First-principles data

Cs2MgGeTe4 [I-42m] | HISS | m_e* 0.47 m0
CdHg5S4Se2 [P1] | PET-OMat-S+D3(BJ) (machine-learned potential) | Hill-averaged shear modulus G_H 15.22 GPa | aggregate Young's modulus Y (VRH) 38.83 GPa | highest phonon frequency at q = 0 for the cell used in the calculation 334.2 1/cm | mixing energy relative to Hg3S2Se and Cd3S2Se in the C2 structure 2.816 meV/atom | ν_VRH 0.276 | polycrystalline P-wave velocity 2.480 km/s
Ti4CoP [I422] | HSE06 | average volume per atom 14 Å^3/atom
RhPt3 [Pmmm] | r2SCAN | λ_e-ph 0.664 | conduction-electron mean free path at 300 K 3.735 nm